* a vacancy of B beside an adatom of H in free-standing monolayer h-BN: r2SCAN+rVV10 (remark: the conduction band edge is a weakly bound state; an unsure charge correction; such values missed their lab check) transition level ε(-/2-) measured down from the CBM -0.03 eV
* fluorine-on-oxygen substitutional defect in InGaZnO4 (amorphous, low density, 4.75 g/cm³), on a threefold-coordinated O site with In neighbors at 2.11, 2.14 and 2.26 Å in the pristine host: r2SCAN (remark: a learned potential made the glass; not checked against measurements; one site in one model) transition level ε(+/-) measured down from the CBM -0.40 eV
* F_O in a-Ga2O3, on a threefold-coordinated O site with Ga neighbors at 1.81, 1.89 and 1.90 Å in the pristine host: r2SCAN (remark: a learned potential made the glass; not checked against measurements; one site in one model; the ion has left its site, so it's more like an interstitial near a neutral vacancy) transition level ε(+/-) measured down from the CBM -0.06 eV
* self-trapped holes (a peroxide at charge +2) in amorphous In-Ga-Zn oxide (In:Ga:Zn = 1:1:2), on atoms within a few Å of an O site at the top of the valence band, originally bonded to Zn at 1.93 Å, Zn at 1.97 Å, Zn at 1.98 Å, Zn at 2.04 Å: r2SCAN (remark: a learned potential made the glass; not checked against measurements, and a related check on crystals missed; a single hole may be bound too weakly; one site in one model) transition level ε(2+/+) measured down from the CBM 1.43 eV, transition level ε(2+/+) measured from the VBM 0.00 eV
* O_i defect in amorphous In-Ga-Zn oxide, cation ratio In:Ga:Zn = 2:3:1, at a site where it rests at charge 0 as a peroxide ion, with O bonded to Ga at 1.94 Å, In at 2.25 Å, Ga at 2.29 Å, and O bonded to In at 2.21 Å, In at 2.35 Å: HISS (remark: a learned potential made the glass; not checked against measurements, and a related check on crystals missed; one site in one model) transition level ε(0/2-) measured down from the CBM 1.42 eV, transition level ε(0/2-) measured from the VBM 2.05 eV